Simulation summary

gaseous Rh(hfac)⁺, cation of: (hexafluoroacetylacetonato)rhodium | ωB97M-V//ωB97X-D3(BJ) | ground-state multiplicity 2
gaseous Fe(OAc)3 | ωB97M-V//PBE0-D3(BJ) | spin multiplicity of the ground state 6